antimony-doped 2H-MoSe2 (P63/mmc) at a doping level of 3.2×10²⁰ atoms/cm³ (1% Se-site substitution), neutral dopants periodically arranged in the layered bulk, cell fixed to the undoped r2SCAN+rVV10 one, spin-orbit interaction omitted
functional: r²SCAN on r²SCAN+rVV10 geometries
remark: the same calculation in HSE06 missed its lab check
calculated band-gap change ΔEg for jellium hole doping of the pure host to the same carrier concentration: 0.004 eV
conductivity effective mass of the undoped host with an equal hole concentration in jellium: 0.963 m₀
bare plasma energy of the undoped host with the same number of holes in jellium: 0.680 eV

alpha-Al2O3, silicon–carbon complex (Si_Al–C_O), charge +1, spin 1, about C1 symmetry, nucleus: Al with 5 O at 1.84 to 1.98 Å and 1 C at 2.00 Å, 2.0 Å from the atom with the most spin
functional: PBEsol on HSE06 geometries
remark: the isotropic part lacks core polarization
²⁷Al isotropic hyperfine coupling constant: 20.1 MHz
²⁷Al anisotropic hyperfine constant b (A∥ = a + 2b): 4.80 MHz

uncoated rutile-phase SnO2(110), ordered monolayer of the alcohol C18H38O (R-OH → RO* + H*, R = octadecyl, H* on a surface anion), coverage 2.33 molecules nm⁻², 1 per surface cell
functional: rev-vdW-DF2
remark: this kind of calculation missed its lab check; sensitive to the slab's thickness; such changes were mostly too negative
work function change upon coating (vacuum level shift, no band bending): -1.24 eV

bare Al(111), Cl atom (bonded to Al of the surface) of reacted SiHCl3 (split into Cl2HSi (on Al) and Cl (on Al)), coverage 0.91 per nm²
functional: RPBE ΔSCF on r²SCAN+rVV10 geometries
remark: not checked against measurements; other products may be lower
Cl 2p3/2 binding energy shift relative to Cl bonded to Si in gas-phase SiHCl3 (work function of the adsorbate-free surface added): -4.37 eV

amorphous In-Ga-Zn-O (In:Ga:Zn = 1:1:2), O atom (neighbours Zn at 1.97 Å (which has 4 O), Zn at 1.97 Å (4 O), Ga at 2.00 Å (5 O), Zn at 2.08 Å (4 O); 2.56 Å from the defect) at an O vacancy (charge +2; the missing O was bonded to 4 Zn; nearest metals Zn at 1.9 Å, Zn at 2.2 Å, Zn at 2.4 Å, Zn at 2.7 Å and Zn at 2.9 Å), 1 eV broadening applied, energy calibrant: measured ZnO peak
functional: r²SCAN with half a core hole
remark: not checked against measurements; a learned potential made the glass
cross section at the 1st of 2 maxima in the O K-edge NEXAFS spectrum: 0.98 Mb
O K-edge XANES peak height (absolute cross section, 2nd of 2 peaks): 0.97 Mb

3C-SiC in F-43m, No. 216, silicon self-interstitial (Si_i), M_tot = 0 μ_B at q = +4, M_tot = 1 μ_B at q = +3
functional: HSE06 hybrid DFT
remark: depends on the cell's size; such energies were too low in their lab check
vertical optical emission energy, conduction band to defect, charge +4 before capture: 0.66 eV
E_abs for electron photoemission to the conduction band from q = +3 (vertical): 0.93 eV
vertical luminescence energy for valence-band hole capture, initial defect charge +3: 1.30 eV
vertical photoionization energy for hole emission from charge state +4: 1.56 eV

wurtzite GaN, sulfur–manganese complex (S_N–Mn_Ga), lowest-energy configuration for each charge state
functional: r2SCAN meta-GGA
remark: not checked against measurements
P_min (q = +1, EF at VBM), lowest principal value of the elastic dipole tensor Pij (P > 0 for expansion): 13.6 eV
median eigenvalue of Pij for q = +1 and EF = Ev (positive = lattice expansion): 15.0 eV
highest elastic dipole principal value for the defect with charge +1, Fermi level at the top of the valence band (expansion positive): 21.3 eV

single platinum adatom on the silicon (100)-(2×1) surface with one chlorine atom bonded to every dimer atom
functional: r²SCAN+rVV10
remark: this method missed its lab check on barriers; the adatom is metastable, as it's lower once it enters or rearranges the surface; it may sink or react before it hops
adatom migration barrier for hopping in the most favourable direction: 0.284 eV
second-lowest directional hopping barrier for surface diffusion: 1.005 eV

pristine monoclinic HfO2(-111), C atom (bonded to 3 H and N; one of 5 alike) of intact adsorbed ZrCp(NMe2)3, adsorbate coverage of 0.76 per nm²
functional: r²SCAN ΔSCF on r²SCAN+rVV10 geometries
remark: its lab check passed, but had no case like this
C 1s binding energy (referenced to the vacuum level of the adsorbate-free surface, calibrated to one measured line): 290.42 eV

cyclo[C(CH2CH3)CH2CH2CH2CH] adsorbed on Al/Ru-terminated RuAl(110)
functional: detailed balance with unit sticking on r²SCAN+rVV10//rev-vdW-DF2
remark: the same calculation in rev-vdW-DF2 missed its lab check on binding energies; the slab's lower magnetic state isn't used
log10 of the desorption rate constant in s⁻¹ at 200 °C: 1.2
log10 of the desorption rate constant in s⁻¹ at 300 °C: 4.2
log10 of the desorption rate constant in s⁻¹ at 400 °C: 6.3

amorphous In-Ga-Zn-O (In:Ga:Zn = 1:3:2), Ga atom (bonded to 4 O; 3.39 Å from the defect) at an O vacancy with one H 3.8 Å away (charge -1; as H on metal; the missing O was bonded to 3 Ga; the metals nearest to the vacant site are Ga at 1.4 Å, In at 2.1 Å, Zn at 2.4 Å, Ga at 3.3 Å and Ga at 3.4 Å)
functional: r2SCAN meta-GGA
remark: such values missed their lab check; a learned potential made the glass; metals trap two of the electrons, and in HSE06 such forms are almost never as stable as charge +1
C_Q (e²qQ/h) of ⁷¹Ga: 17.6 MHz
asymmetry ηQ of the quadrupole coupling tensor: 0.16

amorphous ZnSnO3, reaction Sn-O + H2O → Sn-OH + H-O of one molecule with one Sn-O bond, mean over 2 typical bonds
functional: r²SCAN+rVV10
remark: this method missed its lab check on reaction energies; a learned potential made the glass; the search is unsure in glasses with a metal; many such bonds gave no path; at some sites the attacked bond doesn't fully break
energy of reaction from the separated gas molecule and glass, negative when energetically favored: 0.85 eV

bare Cu(111) surface, Cu atom (in C10H14CuO4; bonded to 2 O and C, and to 3 Cu of the surface) of the adsorbed product of the step Cu(acac)2 → Cu(acac)* + acac*, adsorbate coverage of 1.14 per nm²
functional: RPBE ΔSCF on r²SCAN+rVV10 geometries
remark: not checked against measurements; the product may have lower forms; less sure for a transition metal in a compound
core-level Cu 2p3/2 binding-energy shift (relative to Cu bonded to 2 O and 2 C in gaseous Cu(hfac)(vtms), after adding the adsorbate-free surface's work function): -3.07 eV

amorphous In-Ga-Zn-O (In:Ga:Zn = 2:1:1), Zn atom (neighbours O at 1.94, 2.05, 2.16 and 2.19 Å; H at 1.66 Å; nearest metal In at 3.09 Å; 1.66 Å from the defect) at an O vacancy holding one H (charge -1; as H on metal; the missing O was bonded to 1 In, 1 Ga and 1 Zn; nearest metals Ga at 1.5 Å, In at 1.8 Å, Zn at 2.1 Å, In at 3.6 Å and In at 3.6 Å)
functional: HSE06 on r²SCAN geometries
remark: such values missed their lab check; a learned potential made the glass; it may ionize in a larger cell; metals trap two of the electrons, and in HSE06 such forms are almost never as stable as charge +1
zinc-67 quadrupolar coupling C_Q: -28.8 MHz
asymmetry ηQ of the quadrupole coupling tensor: 0.85

a single S adatom on bare TiN(111), ending in Ti
functional: r²SCAN+rVV10
remark: not checked against measurements; the slab's magnetism may be an artefact
adsorption energy referenced to the isolated gas-phase atom (negative if bound): -7.022 eV

V_O–N complex near the Ge(001)/GeO2 interface, at a depth of 0.4 Å in amorphous GeO2 from interface 1
functional: HSE06 hybrid DFT
remark: one site in one model
total spin magnetic moment (q = -1): 0.00 Bohr magnetons
nearest-neighbour distance of the N atom (N–Ge), q = -1: 1.749 angstrom
net atomic charge on the N atom from IAO population analysis, charge state -1: -1.05 e

Au replacing one Si atom near the interface of the Si4O5N2/Si(001) stack after H addition, located in Si, interface 1 at a distance of 3.4 Å
functional: HISS
remark: one site in one model; not checked against measurements
binding energy of H relative to a free H atom (positive if bound), charge state +1 before and after binding: 2.52 eV
binding energy of H relative to a free H atom (positive if bound), charge state 0 before and after binding: 2.59 eV
binding energy of H relative to a free H atom (positive if bound), charge state -1 before and after binding: 2.39 eV
binding energy of H relative to a free H atom (positive if bound), charge state -2 before and after binding: 2.34 eV
binding energy relative to an isolated H atom with the Fermi level at the Si valence band maximum (positive = bound): 2.52 eV
H detachment energy to a free atom (electron chemical potential at Si midgap, positive if bound): 2.58 eV

reaction IrCl* → Ir* + Cl* on Al/Ir-terminated IrAl(110) precovered with 6.8 Al(CH3) per nm², slab area 1.02 × 10⁻¹⁴ cm² per cell
functional: rev-vdW-DF2
remark: this method missed its lab check on clean surfaces' barriers; only an estimate, as no saddle converged
reaction barrier measured from the adsorbed reactant: 1.98 eV
coverage-induced shift of the transition-state energy from its clean-surface value, both relative to the gas phase: -0.61 eV

CH3CCHC(CH2)O adsorbed on the Al-terminated NiAl(100) surface
functional: optB88-vdW//rev-vdW-DF2
remark: the same calculation in rev-vdW-DF2 missed its lab check
reaction energy to form it from the gases CH4, H2O and H2: 2.68 eV

Ti(0001)-supported Zn3 cluster, no chemical reaction with the support
functional: DFT (PBEsol)
remark: the same calculation in r2SCAN+rVV10 missed its lab check; the program warned about an electronic state; the slab's magnetism may be an artefact
energy change on going from the flat-lying to the heaped or upright form: 1.27 eV

ScF3(100) at its sixfold site, ligand transfer F* + BCl3 → Cl* + BFCl2, which hands Cl to a top Sc atom (originally bonded to 6 F), 1.62 nm² cell
functional: rev-vdW-DF2//r²SCAN+rVV10
remark: not checked against measurements
E_ads before reaction (negative = bound): -0.93 eV
overall reaction energy, separated reactants to separated products: -0.42 eV
final-state energy before desorption, relative to the separated reactants: -1.48 eV
ΔE_des of the gaseous product: 1.05 eV

a shorted capacitor of polar (Pca21) ZrO2 (001) between W(110) electrodes, 8 cation planes thick, bcc W strained to fit the film, abrupt single-domain model, polarization counted from cubic fluorite, with 1 O added for each outermost cation at its top interface, polarized toward the top interface, at the interface that the polarization points away from
functional: r²SCAN+rVV10
remark: not checked against measurements
areal density of O(film)–W(electrode) contacts: 17.5 per nm²
minimum O(film)–W(electrode) interatomic distance d_min: 2.04 angstrom
mean separation of film O and electrode W atoms in contact across the interface: 2.16 angstrom
areal density of Zr(film)–W(electrode) contacts: 28.8 per nm²
minimum Zr(film)–W(electrode) interatomic distance d_min: 2.98 angstrom
mean separation of film Zr and electrode W atoms in contact across the interface: 3.44 angstrom

Mo in Im-3m, randomly placed Cl atoms on Mo sites, 12.0 per 100 lattice sites
functional: LDA on PBEsol geometries
remark: many defects may have changed form on relaxing
g(EF), electronic density of states per atom at the Fermi level: 0.66 states/(eV atom)

In-Zn-O in the amorphous phase (In:Zn at. ratio 1:5), Zn atom (with a share of the trapped electrons; neighbours O at 2.01, 2.07 and 2.09 Å; nearest metal Zn at 2.61 Å; 1.6 Å from the defect) at an O vacancy (charge 0; the missing O was bonded to 4 Zn; nearest metals Zn at 1.6 Å, Zn at 1.7 Å, Zn at 1.8 Å, Zn at 2.0 Å and Zn at 3.4 Å)
functional: r2SCAN meta-GGA
remark: such values missed their lab check; a learned potential made the glass
zinc-67 quadrupolar coupling C_Q: -11.5 MHz
asymmetry ηQ of the quadrupole coupling tensor: 0.15

one H2S molecule on suspended graphene containing a single-ring six-atom hole, noncovalently adsorbed
functional: r²SCAN+rVV10
remark: the molecule can also react with the sheet
largest sheet-atom displacement: 0.02 angstrom
net spin magnetisation: 0.00 Bohr magnetons
max. antiparallel local moment (PAW sphere, absolute value): 0.58 Bohr magnetons
m_max in the PAW sphere: 0.58 Bohr magnetons

vapor-phase conversion of WO2Cl2 and GeH3 into WO2Cl and GeH3Cl by an abstraction mechanism
functional: PBE0-D3(BJ)//ωB97X-D3(BJ)
remark: the same calculation in ωB97M-V missed its lab check on transition metals' reaction enthalpies; strong spin-orbit coupling is left out
ΔH of reaction at 298 K: 39.6 kJ/mol

zero-bias MIM junction of FE Hf0.5Zr0.5O2(001) (Pca2_1) with Mo(110) on both sides, 8 cation planes thick, ordered alloy, bcc Mo strained to fit the film, abrupt single-domain model, polarization counted from cubic fluorite, with Ti in place of all the outermost cations at its top interface, at the top electrode
functional: RPBE on r²SCAN+rVV10 geometries
remark: the same calculation in r2SCAN+rVV10 missed its lab check; includes any change in the interface's bonding
switching-induced shift of the electron injection barrier (P away from minus toward the electrode): -0.90 eV

SiO2/GaN (polar faces), N atom (bonded to 1 Ge at 1.89 Å and 3 Ga at 1.91 to 1.98 Å; bonded to the added Ge; 1.6 Å into the GaN from the interface at the Ga face (0001) of GaN) at a Ga dangling bond (backed by three N) with Ge in place of the Ga (charge +1; spin moment 1 μB; 0.7 Å into the GaN from the interface at the Ga face (0001) of GaN) in a stack
functional: PBEsol ΔSCF on HSE06 geometries
remark: atoms' shifts narrowly missed their lab check; one small model of the interface; the mean of any spin-split line
N 1s core-level shift (CLS) referenced to the same atom in the defect-free cell: 0.94 eV

hydroxylated α-cristobalite SiO2(101) (single silanols, 4.9 OH/nm²), band of the bend of OH bonded to Si (mixed with the Si-O stretch of OH bonded to Si; motion of the slab's own bonds; the lower in wavenumber of 2 such; 4 modes per cell) at the reacting site before the step Ge-O-H* + HfCl4 → Ge-O-HfCl3* + HCl (earlier: GeCl4 binds at O-H and loses Cl as HCl, then H2O replaces the grafted group's Cl with OH, releasing HCl (three times)), computational cell 1.6 nm² in area
functional: r²SCAN+rVV10
remark: such values missed their lab check in r2SCAN+rVV10
ω_harm (intensity-weighted mean): 972 cm-1

Br-covered buckled-dimer Si0.5Ge0.5(100)-p(2×2) (9.8 Br per nm², starting from the bare surface), reaction 1/2 Br2(g) → Br(surface), periodic surface cell, 1.23 nm² in area
functional: RPA@PBEsol//r²SCAN+rVV10
remark: r2SCAN+rVV10 missed its lab check on metals; a rebuilt layer, which a real surface needn't reach; one random arrangement of the alloy
mean energy of reaction for building up this coverage from zero: -1.67 eV

As vacancy near the interface of Al2O3 on cation-terminated In0.5Ga0.5As(001), distance into In0.5Ga0.5As from interface 1 of 4.9 Å, interface 1 being the upper (001) face of In0.5Ga0.5As with cation termination, against Al2O3, neighbours 2 Ga + 2 In
functional: HSE06 hybrid DFT
remark: one site in one model; shallow levels aren't counted; includes a wider rearrangement of the stack
stable charge state q for EF anywhere in the In0.5Ga0.5As band gap: 1 e

rock-salt PbSe in Fm-3m, No. 225, bismuth replacing lead (Bi_Pb)
functional: r²SCAN+rVV10 with HSE06 band edges
remark: a further charge may be stable; this method missed its lab check
q_max (stable charge states): 1 e
q_min (lowest stable charge state): 0.00 e